[PBE+D3(BJ)] InS (R3m): elastic constant C33 = 35.26 GPa, elastic constant C44 = 11.25 GPa
[DFT (PBEsol)] Ba3ZrHf2O9 (P4/mmm): elastic constant C33 = 336.2 GPa, elastic constant C44 = 89.90 GPa
[DFT (PBEsol)] TaN (P63mc): elastic constant C33 = 559.4 GPa, elastic constant C44 = 51.49 GPa, Poisson's ratio (Hill average) = 0.378, longitudinal speed of sound in a polycrystal = 5.336 km/s, transverse speed of sound in a polycrystal = 2.361 km/s, elastic Debye temperature = 339.1 K
[DFT-LDA] ordered GaSe0.5S0.5 (P-6m2): elastic constant C33 = 34.70 GPa, elastic constant C44 = 9.42 GPa
[r2SCAN+rVV10] GeSSe (P3m1): elastic constant C33 = 31.49 GPa, elastic constant C44 = 9.23 GPa, Poisson's ratio (Hill average) = 0.261
[DFT (PBE)] InGaAl2P4 (P-4m2): elastic constant C33 = 113.8 GPa, elastic constant C44 = 54.56 GPa, Poisson's ratio (Hill average) = 0.260, Vickers hardness (empirical estimate) = 6.485 GPa, longitudinal speed of sound in a polycrystal = 6.238 km/s, transverse speed of sound in a polycrystal = 3.555 km/s
[r2SCAN+D3(BJ)] ordered In0.5Ga0.5S (R3m): elastic constant C33 = 56.86 GPa, elastic constant C44 = 13.24 GPa, Poisson's ratio (Hill average) = 0.247
[r2SCAN meta-GGA] InGa2NAs2 (P3m1): elastic constant C33 = 170.1 GPa, elastic constant C44 = 33.77 GPa, Poisson's ratio (Hill average) = 0.409, Vickers hardness (empirical estimate) = 2.240 GPa
[rev-vdW-DF2] CdI2-type HfS2: elastic constant C33 = 46.77 GPa, elastic constant C44 = 12.86 GPa
[PBEsol+D3(BJ)-ATM] ZrGeO4 (I-4m2): elastic constant C33 = 260.7 GPa, elastic constant C44 = 37.80 GPa, Poisson's ratio (Hill average) = 0.366, longitudinal speed of sound in a polycrystal = 7.093 km/s, transverse speed of sound in a polycrystal = 3.265 km/s, elastic Debye temperature = 474.3 K
[DFT (PBE)] ordered Si0.5Ge0.5 (R-3m): elastic constant C33 = 162.7 GPa, elastic constant C44 = 49.52 GPa
[DFT (PBE)] tetragonal ZrO2: elastic constant C33 = 262.8 GPa, elastic constant C44 = 8.01 GPa, Poisson's ratio (Hill average) = 0.373, longitudinal speed of sound in a polycrystal = 6.257 km/s, transverse speed of sound in a polycrystal = 2.819 km/s, elastic Debye temperature = 418.2 K; vs experimental value: Poisson's ratio 0.31 (tetragonal, TZP ceramic); ZrO2 (phase not stated): longitudinal speed of sound 7020 m/s (ceramic, sample density 5.70 g/cm3), transverse speed of sound 3660 m/s (ceramic, sample density 5.70 g/cm3)
[AM05] wurtzite InP (P63mc): elastic constant C33 = 126.2 GPa, elastic constant C44 = 26.92 GPa, Poisson's ratio (Hill average) = 0.284, Vickers hardness (empirical estimate) = 4.858 GPa, longitudinal speed of sound in a polycrystal = 4.781 km/s, transverse speed of sound in a polycrystal = 2.626 km/s; vs experimental value: InP (F-43m): Poisson's ratio 0.36; InP (zincblende, F-43m): hardness 520 kgf/mm², longitudinal speed of sound 5.13 km/s (300 K), transverse speed of sound 3.1 km/s (300 K)
[RPBE] S (P3121) (remark: doubtful: it relaxed to a cell whose proportions differ from the given one's by over 8%): elastic constant C33 = 88.89 GPa, elastic constant C44 = 1.94 GPa, Poisson's ratio (Hill average) = 0.269; vs experimental value: S (amorphous, glassy): Poisson's ratio 0.379 (273 K)
[DFT (PBE)] CaMn2PAs (P3m1): elastic constant C33 = 118.9 GPa, elastic constant C44 = 47.01 GPa
[DFT (PBEsol)] ordered MgS0.25Se0.5Te0.25 (P3m1): elastic constant C33 = 64.83 GPa, elastic constant C44 = 12.34 GPa, Poisson's ratio (Hill average) = 0.362, longitudinal speed of sound in a polycrystal = 4.462 km/s, transverse speed of sound in a polycrystal = 2.075 km/s, elastic Debye temperature = 232.3 K
[GFN1-xTB (tight binding)] BAs (P-6m2): elastic constant C33 = 24.22 GPa, elastic constant C44 = 1.83 GPa
[DFT (PBE)] Sc2AlN3 (P-3m1): elastic constant C33 = 463.5 GPa, elastic constant C44 = 133.6 GPa
[DFT-LDA] MgHg2S3 (P3m1): elastic constant C33 = 90.09 GPa, elastic constant C44 = 13.40 GPa, Poisson's ratio (Hill average) = 0.389, longitudinal speed of sound in a polycrystal = 3.749 km/s, transverse speed of sound in a polycrystal = 1.601 km/s, elastic Debye temperature = 186.2 K